Relaxed structures from a DFT study of CH3NH2 adsorbed on Si/Ti-terminated Ti5Si3(0001)

They can include metastable forms and reference structures, such as a clean host or a free molecule. Learned potentials proposed many of the starting structures, and made any amorphous part.

A slab (CH5NSi36Ti54, net moment 1.4 μB), relaxed in rev-vdW-DF2 with the first 48 atoms held:
97
Lattice="12.894 0 0 -6.447 11.1665 0 0 0 25" pbc="T T F"
Si 6.447 0.807 6
Si 2.525 1.458 6
Si 10.369 1.458 6
Ti 0 1.858 6
Ti 4.838 2.793 6
Ti 8.056 2.793 6
Si 0 4.529 6
Si 3.922 5.18 6
Si 8.972 5.18 6
Ti 6.447 5.58 6
Ti -1.609 6.515 6
Ti 1.609 6.515 6
Si 6.447 8.251 6
Si -2.525 8.902 6
Si 2.525 8.902 6
Ti 0 9.303 6
Ti -4.838 10.237 6
Ti 4.838 10.237 6
Ti 4.298 0 7.276
Ti 8.596 0 7.276
Ti -2.149 3.722 7.276
Ti 2.149 3.722 7.276
Ti -4.298 7.444 7.276
Ti 4.298 7.444 7.276
Ti 1.609 0.929 8.552
Ti 11.285 0.929 8.552
Ti 6.447 1.864 8.552
Si 3.922 2.264 8.552
Si 8.972 2.264 8.552
Si 0 2.915 8.552
Ti 4.838 4.651 8.552
Ti 8.056 4.651 8.552
Ti 0 5.586 8.552
Si -2.525 5.987 8.552
Si 2.525 5.987 8.552
Si 6.447 6.637 8.552
Ti -1.609 8.373 8.552
Ti 1.609 8.373 8.552
Ti 6.447 9.308 8.552
Si -3.922 9.709 8.552
Si 3.922 9.709 8.552
Si 0 10.36 8.552
Ti 4.298 0 9.829
Ti 8.596 0 9.829
Ti -2.149 3.722 9.829
Ti 2.149 3.722 9.829
Ti -4.298 7.444 9.829
Ti 4.298 7.444 9.829
Si 6.447 0.773 11.088
Si 2.555 1.476 11.085
Si 10.338 1.476 11.086
Ti 0 1.834 11.066
Ti 4.865 2.806 11.082
Ti 8.028 2.806 11.08
Si 0 4.497 11.092
Si 3.892 5.192 11.087
Si 9.001 5.192 11.086
Ti 6.447 5.538 11.071
Ti -1.584 6.53 11.086
Ti 1.583 6.531 11.084
Si -2.559 8.921 11.097
Si 2.558 8.92 11.097
Ti 0 9.269 11.084
Ti -4.867 10.258 11.073
Ti 4.866 10.258 11.074
Si 6.447 8.216 11.154
Ti 4.308 0.006 12.536
Ti 8.587 0.003 12.536
Ti 2.152 3.719 12.538
Ti 10.741 3.722 12.538
Ti 4.289 7.425 12.536
Ti 8.606 7.422 12.536
Ti 1.59 0.913 13.437
Ti 11.303 0.914 13.437
Ti 6.447 1.847 13.466
Ti 4.808 4.643 13.464
Ti 8.085 4.643 13.463
Ti 0 5.566 13.468
Ti -1.619 8.373 13.469
Ti 1.62 8.373 13.469
Si 6.447 6.555 13.629
Si -3.939 9.72 13.635
Si 3.941 9.721 13.639
Si 3.949 2.273 13.677
Si 8.946 2.272 13.674
Si 0 2.876 13.663
Si -2.484 5.998 13.691
Si 2.484 5.998 13.688
Ti 6.448 9.239 13.671
Si 0 10.314 13.683
N 6.451 8.933 15.886
H 7.262 8.33 16.064
H 5.621 8.356 16.068
H -5.518 10.687 16.603
H 5.596 10.725 16.598
C 6.472 10.097 16.802
H 6.463 9.788 17.859

A slab (CH5NSi36Ti54, net moment 1.6 μB), relaxed in rev-vdW-DF2 with the first 48 atoms held:
97
Lattice="12.894 0 0 -6.447 11.1665 0 0 0 25" pbc="T T F"
Si 6.447 0.807 6
Si 2.525 1.458 6
Si 10.369 1.458 6
Ti 0 1.858 6
Ti 4.838 2.793 6
Ti 8.056 2.793 6
Si 0 4.529 6
Si 3.922 5.18 6
Si 8.972 5.18 6
Ti 6.447 5.58 6
Ti -1.609 6.515 6
Ti 1.609 6.515 6
Si 6.447 8.251 6
Si -2.525 8.902 6
Si 2.525 8.902 6
Ti 0 9.303 6
Ti -4.838 10.237 6
Ti 4.838 10.237 6
Ti 4.298 0 7.276
Ti 8.596 0 7.276
Ti -2.149 3.722 7.276
Ti 2.149 3.722 7.276
Ti -4.298 7.444 7.276
Ti 4.298 7.444 7.276
Ti 1.609 0.929 8.552
Ti 11.285 0.929 8.552
Ti 6.447 1.864 8.552
Si 3.922 2.264 8.552
Si 8.972 2.264 8.552
Si 0 2.915 8.552
Ti 4.838 4.651 8.552
Ti 8.056 4.651 8.552
Ti 0 5.586 8.552
Si -2.525 5.987 8.552
Si 2.525 5.987 8.552
Si 6.447 6.637 8.552
Ti -1.609 8.373 8.552
Ti 1.609 8.373 8.552
Ti 6.447 9.308 8.552
Si -3.922 9.709 8.552
Si 3.922 9.709 8.552
Si 0 10.36 8.552
Ti 4.298 0 9.829
Ti 8.596 0 9.829
Ti -2.149 3.722 9.829
Ti 2.149 3.722 9.829
Ti -4.298 7.444 9.829
Ti 4.298 7.444 9.829
Si 6.447 0.772 11.087
Si 2.555 1.475 11.085
Si 10.338 1.476 11.087
Ti 0 1.835 11.068
Ti 4.865 2.805 11.081
Ti 8.028 2.806 11.08
Si 0 4.497 11.092
Si 3.893 5.191 11.085
Si 9 5.191 11.085
Ti 6.447 5.537 11.071
Ti -1.584 6.531 11.087
Ti 1.584 6.531 11.085
Si -2.56 8.921 11.097
Si 2.559 8.921 11.097
Ti 0 9.269 11.084
Ti -4.868 10.258 11.072
Ti 4.868 10.258 11.073
Si 6.447 8.214 11.157
Ti 4.307 0.005 12.535
Ti 8.587 0.003 12.536
Ti 2.152 3.72 12.538
Ti 10.742 3.723 12.538
Ti 4.287 7.422 12.535
Ti 8.607 7.419 12.537
Ti 1.591 0.915 13.436
Ti 11.302 0.913 13.439
Ti 6.447 1.847 13.465
Ti 4.808 4.643 13.462
Ti 8.086 4.644 13.464
Ti 0.001 5.562 13.47
Ti -1.621 8.374 13.469
Ti 1.619 8.373 13.466
Si 6.446 6.556 13.63
Si -3.942 9.721 13.629
Si 3.942 9.721 13.633
Si 3.949 2.273 13.676
Si 8.946 2.273 13.673
Si 0 2.874 13.666
Si -2.482 5.999 13.695
Si 2.483 5.998 13.691
Ti 6.442 9.229 13.683
Si 0 10.314 13.682
N 6.532 9.025 15.908
H 7.407 8.509 16.062
H 6.713 9.983 16.231
H 5.238 7.41 16.318
H 4.529 9.019 16.57
C 5.437 8.418 16.703
H 5.692 8.363 17.773

A slab (CH5NSi36Ti54, net moment 1.8 μB), relaxed in rev-vdW-DF2 with the first 48 atoms held:
97
Lattice="12.894 0 0 -6.447 11.1665 0 0 0 25" pbc="T T F"
Si 6.447 0.807 6
Si 2.525 1.458 6
Si 10.369 1.458 6
Ti 0 1.858 6
Ti 4.838 2.793 6
Ti 8.056 2.793 6
Si 0 4.529 6
Si 3.922 5.18 6
Si 8.972 5.18 6
Ti 6.447 5.58 6
Ti -1.609 6.515 6
Ti 1.609 6.515 6
Si 6.447 8.251 6
Si -2.525 8.902 6
Si 2.525 8.902 6
Ti 0 9.303 6
Ti -4.838 10.237 6
Ti 4.838 10.237 6
Ti 4.298 0 7.276
Ti 8.596 0 7.276
Ti -2.149 3.722 7.276
Ti 2.149 3.722 7.276
Ti -4.298 7.444 7.276
Ti 4.298 7.444 7.276
Ti 1.609 0.929 8.552
Ti 11.285 0.929 8.552
Ti 6.447 1.864 8.552
Si 3.922 2.264 8.552
Si 8.972 2.264 8.552
Si 0 2.915 8.552
Ti 4.838 4.651 8.552
Ti 8.056 4.651 8.552
Ti 0 5.586 8.552
Si -2.525 5.987 8.552
Si 2.525 5.987 8.552
Si 6.447 6.637 8.552
Ti -1.609 8.373 8.552
Ti 1.609 8.373 8.552
Ti 6.447 9.308 8.552
Si -3.922 9.709 8.552
Si 3.922 9.709 8.552
Si 0 10.36 8.552
Ti 4.298 0 9.829
Ti 8.596 0 9.829
Ti -2.149 3.722 9.829
Ti 2.149 3.722 9.829
Ti -4.298 7.444 9.829
Ti 4.298 7.444 9.829
Si 6.448 0.768 11.097
Si 2.554 1.475 11.087
Si 10.343 1.477 11.086
Ti 0.002 1.828 11.081
Ti 4.867 2.81 11.084
Ti 8.03 2.808 11.085
Si 0 4.493 11.085
Si 3.889 5.2 11.097
Si 9 5.196 11.092
Ti 6.446 5.551 11.086
Ti -1.589 6.527 11.066
Ti 1.577 6.53 11.073
Si 6.451 8.22 11.086
Si -2.557 8.92 11.086
Ti -0.003 9.267 11.074
Ti -4.863 10.255 11.08
Ti 4.874 10.259 11.071
Si 2.556 8.92 11.154
Ti 4.29 0.007 12.536
Ti 8.608 0.018 12.536
Ti -2.146 3.72 12.538
Ti 2.149 3.711 12.536
Ti -4.3 7.447 12.538
Ti 4.322 7.447 12.536
Ti 0.005 5.611 13.437
Ti -1.586 8.365 13.437
Ti 1.624 0.937 13.466
Ti 11.277 0.958 13.464
Ti 6.453 1.854 13.469
Ti 4.832 4.661 13.469
Ti 8.075 4.662 13.468
Ti 6.469 9.287 13.463
Si 2.506 5.996 13.636
Si 3.993 9.75 13.629
Si -0.002 10.338 13.637
Si 3.962 2.288 13.683
Si 8.941 2.294 13.689
Si 0.006 2.888 13.676
Si -2.491 6.006 13.663
Si 6.457 6.595 13.692
Ti 1.669 8.408 13.671
Si -3.942 9.727 13.673
N 1.932 8.562 15.886
H 2.849 8.138 16.067
H 2.043 9.567 16.064
H 0.822 6.917 16.601
H -0.05 8.469 16.599
C 0.917 7.992 16.802
H 1.185 8.144 17.859

A slab (CH5NSi36Ti54, net moment 1.7 μB), relaxed in rev-vdW-DF2 with the first 48 atoms held:
97
Lattice="12.894 0 0 -6.447 11.1665 0 0 0 25" pbc="T T F"
Si 6.447 0.807 6
Si 2.525 1.458 6
Si 10.369 1.458 6
Ti 0 1.858 6
Ti 4.838 2.793 6
Ti 8.056 2.793 6
Si 0 4.529 6
Si 3.922 5.18 6
Si 8.972 5.18 6
Ti 6.447 5.58 6
Ti -1.609 6.515 6
Ti 1.609 6.515 6
Si 6.447 8.251 6
Si -2.525 8.902 6
Si 2.525 8.902 6
Ti 0 9.303 6
Ti -4.838 10.237 6
Ti 4.838 10.237 6
Ti 4.298 0 7.276
Ti 8.596 0 7.276
Ti -2.149 3.722 7.276
Ti 2.149 3.722 7.276
Ti -4.298 7.444 7.276
Ti 4.298 7.444 7.276
Ti 1.609 0.929 8.552
Ti 11.285 0.929 8.552
Ti 6.447 1.864 8.552
Si 3.922 2.264 8.552
Si 8.972 2.264 8.552
Si 0 2.915 8.552
Ti 4.838 4.651 8.552
Ti 8.056 4.651 8.552
Ti 0 5.586 8.552
Si -2.525 5.987 8.552
Si 2.525 5.987 8.552
Si 6.447 6.637 8.552
Ti -1.609 8.373 8.552
Ti 1.609 8.373 8.552
Ti 6.447 9.308 8.552
Si -3.922 9.709 8.552
Si 3.922 9.709 8.552
Si 0 10.36 8.552
Ti 4.298 0 9.829
Ti 8.596 0 9.829
Ti -2.149 3.722 9.829
Ti 2.149 3.722 9.829
Ti -4.298 7.444 9.829
Ti 4.298 7.444 9.829
Si 6.448 0.768 11.097
Si 2.554 1.475 11.087
Si 10.344 1.478 11.086
Ti 0.003 1.828 11.081
Ti 4.867 2.81 11.084
Ti 8.03 2.807 11.086
Si 0 4.494 11.086
Si 3.888 5.2 11.097
Si 8.999 5.196 11.092
Ti 6.446 5.551 11.087
Ti -1.589 6.527 11.068
Ti 1.576 6.531 11.072
Si 6.452 8.221 11.084
Si -2.556 8.92 11.085
Ti -0.002 9.266 11.073
Ti -4.862 10.255 11.079
Ti 4.875 10.26 11.07
Si 2.557 8.921 11.157
Ti 4.291 0.007 12.535
Ti 8.61 0.021 12.537
Ti -2.147 3.72 12.538
Ti 2.149 3.711 12.536
Ti -4.3 7.446 12.538
Ti 4.325 7.447 12.534
Ti 0.005 5.61 13.439
Ti -1.588 8.365 13.436
Ti 1.624 0.937 13.465
Ti 11.275 0.959 13.464
Ti 6.452 1.852 13.469
Ti 4.832 4.66 13.467
Ti 8.078 4.664 13.469
Ti 6.469 9.288 13.461
Si 2.506 5.997 13.631
Si 3.993 9.749 13.628
Si -0.001 10.335 13.632
Si 3.962 2.288 13.683
Si 8.94 2.296 13.692
Si 0.006 2.888 13.676
Si -2.488 6.008 13.667
Si 6.458 6.594 13.695
Ti 1.683 8.409 13.684
Si -3.942 9.727 13.672
N 1.813 8.583 15.909
H 1.791 9.598 16.07
H 0.904 8.23 16.229
H 3.868 8.342 16.326
H 2.884 6.882 16.55
C 2.907 7.968 16.701
H 2.813 8.197 17.773
